First-principles data

wurtzite GaN with 16.7% Zn and 16.7% Ti on the cation sublattice (cell and ions relaxed to zero stress, single Ga₃₂Zn₈Ti₈N₄₈ SQS cell) was studied in HSE (remark: not checked against measurements), where its open-circuit longitudinal sound velocity along the c axis equals 7.58 km s⁻¹.
charge-compensated wurtzite GaN with 4.17% of the cation sites and 4.17% of the N sites vacant (fully relaxed Ga₄₆N₄₆ supercell) was studied in GGA-PBEsol (remark: not checked against measurements), where its open-circuit longitudinal sound velocity along the c axis equals 7.35 km s⁻¹.
Within DFT-LDA, wurtzite AlN with Zr on 12.5% of the cation sites and compensating vacancies on 4.17% of the cation sites (stress-free, one quasi-random Al40Zr6N48 cell) is found to have an open-circuit longitudinal sound velocity along the c axis of 9.10 km s⁻¹.
Within GGA-PBEsol, wurtzite ZnO alloyed with Mg at 66.7% of the cation sites ((0001) film, +2% epitaxial strain, one Mg₃₂Zn₁₆O₄₈ SQS supercell) (remark: not checked against measurements) is found to have an open-circuit longitudinal sound velocity along the c axis of 6.51 km s⁻¹.
La-doped wurtzite AlN with La on 25% of cation sites, confined to alternate (0001) planes (fully relaxed Al₃₆La₁₂N₄₈ supercell) was studied in DFT-LDA, where its open-circuit longitudinal sound velocity along the c axis equals 7.78 km s⁻¹.
Within DFT-LDA, wurtzite AlN with Ga on 12.5% of the cation sites and La on 12.5% of the cation sites (stress-free, one quasi-random Al36Ga6La6N48 cell) is found to have an open-circuit longitudinal sound velocity along the c axis of 8.55 km s⁻¹.
Within DFT-LDA, wurtzite GaN with Ca on 8.33% of the cation sites and Hf on 8.33% of the cation sites ((0001) film at -2% biaxial strain, one quasi-random Ga40Ca4Hf4N48 cell) (remark: not checked against measurements) is found to have an open-circuit longitudinal sound velocity along the c axis of 7.28 km s⁻¹.
germanium-doped wurtzite ZnO (4.17% of the cation sites) with 4.17% compensating cation vacancies (cell and ions relaxed to zero stress, single Zn₄₄Ge₂O₄₈ SQS cell) was studied in GGA-PBEsol (remark: not checked against measurements; the gap is narrow, which makes responses unsure), where its open-circuit longitudinal sound velocity along the c axis equals 6.02 km s⁻¹.
Within r²SCAN, wurtzite ZnO alloyed with Cd at 25% of the cation sites ((0001) film, +3% epitaxial strain, one Zn₃₆Cd₁₂O₄₈ SQS supercell) (remark: not checked against measurements) is found to have an open-circuit longitudinal sound velocity along the c axis of 5.28 km s⁻¹.
Within DFT-LDA, wurtzite Al0.75Sc0.25N with P on 2.08% of the anion sites (stress-free, one quasi-random Al36Sc12PN47 cell) is found to have an open-circuit longitudinal sound velocity along the c axis of 9.10 km s⁻¹.
Within r²SCAN, wurtzite ZnO doped with Li on 8.33% of cation sites and charge-compensated by vacancies on 4.17% of the O sites (cell and ions relaxed to zero stress, single Zn₄₄Li₄O₄₆ SQS cell) (remark: not checked against measurements) is found to have an open-circuit longitudinal sound velocity along the c axis of 6.22 km s⁻¹.
Within GGA-PBEsol, wurtzite Al₀.₆₇Sc₀.₃₃N alloyed with La at 8.33% of the cation sites ((0001) film, 0% epitaxial strain, one Al₂₈Sc₁₆La₄N₄₈ SQS supercell) (remark: not checked against measurements) is found to have an open-circuit longitudinal sound velocity along the c axis of 7.89 km s⁻¹.
Within r²SCAN, wurtzite ZnO alloyed with Be at 25% of the cation sites ((0001) film, -2% epitaxial strain, one Zn₃₆Be₁₂O₄₈ SQS supercell) (remark: not checked against measurements; linear only in small strains) is found to have an open-circuit longitudinal sound velocity along the c axis of 7.06 km s⁻¹.
Within HSE, wurtzite AlN with 8.33% Be and 8.33% Zr on the cation sublattice (cell and ions relaxed to zero stress, single Al₄₀Be₄Zr₄N₄₈ SQS cell) is found to have an open-circuit longitudinal sound velocity along the c axis of 9.72 km s⁻¹.
wurtzite ZnO alloyed with Sr at 4.17% of the cation sites (cell and ions relaxed to zero stress, single Zn₄₆Sr₂O₄₈ SQS cell) was studied in DFT-LDA (remark: not checked against measurements), where its open-circuit longitudinal sound velocity along the c axis equals 6.38 km s⁻¹.
wurtzite GaN with 16.7% Mg and 16.7% Ti on the cation sublattice (cell and ions relaxed to zero stress, single Ga₃₂Mg₈Ti₈N₄₈ SQS cell) was studied in DFT-LDA (remark: not checked against measurements), where its open-circuit longitudinal sound velocity along the c axis equals 7.58 km s⁻¹.